DFT results

With PBEsol, we obtain for the band of the O-H stretch of hydrogen-bonded OH bonded to Si (the 2nd highest in wavenumber of 3 such; one mode per cell) at the reacting site after the step O-SiMe3* + Sn(NMe2)4 → O-Sn(NMe2)3* + SiMe3(NMe2) (earlier: SiMe3(NMe2) binds at O-H and loses NMe2 as HNMe2) on α-cristobalite SiO2(101) surface with 4.9 single silanol groups per nm² (cell area 1.6 nm²) (remark: the product may have lower forms) a mean length of the stretching bonds of 1.017 Å.

Calculations on the band of the antisymmetric N-H stretch of weakly hydrogen-bonded NH2 bonded to Si (one mode per cell) at the reacting site before the step N-H* + SiHCl3 → N-SiHCl2* + HCl on β-Si3N4(0001) surface terminated with 6.0 NH2 and 6.0 NH per nm² (cell area 1.5 nm²) with rev-vdW-DF2 yield a mean length of the stretching bonds of 1.021 Å.

With r²SCAN+rVV10, we obtain for the band of the Si-O stretch of OH bonded to Hf and Si (2 modes per cell) at the reacting site after the step O-H* + HfCl4 → O-HfCl3* + HCl on Si(111)–OH at 100% coverage of the Si atop sites (cell area 1.2 nm²) (remark: an idealized termination; the product may have lower forms) a mean length of the stretching bonds of 1.725 Å and a Cartesian force constant between the bond's two atoms (along the bond) of 15.8 eV/Å².

Calculations on the band of the antisymmetric C-H stretch of CH3 bonded to C (2 modes per cell) at the reacting site after the step O-H* + Ru(EtCp)2 → O-Ru(EtCp)* + EtCpH on hydroxyl-covered (0001) face of alpha-Al2O3 with 15.3 bridged OH groups/nm² (cell area 1.4 nm²) with rev-vdW-DF2 (remark: the product may have lower forms) yield a mean length of the stretching bonds of 1.102 Å.